Simulation summary

compound	space group	method	remark	formation energy referenced to the Imm2 phases of Cu<sub>2</sub>AlS<sub>3</sub> and Cu<sub>2</sub>GaS<sub>3</sub> [meV atom⁻¹]
Cu4AlGaS6	Cm	MS0	doubtful: it includes the strain energy of another functional's geometry	0.481